Calculated properties

formula & space group & functional & result \\
\hline
UZrTa₂N₄ & P3̄m1, No. 164 & r2SCAN meta-GGA & maximum local magnetic moment 1.62 Bohr magnetons; μ_0M 0.25 T; Fermi-level spin polarization magnitude 16 %; lowest energy among non-FM spin configurations, referenced to FM 7 meV per magnetic atom \\
Sc₂Ni₃Si & P6₃/mmc, No. 194 & DFT (PBE) & net magnetization 0.00 μB per atom \\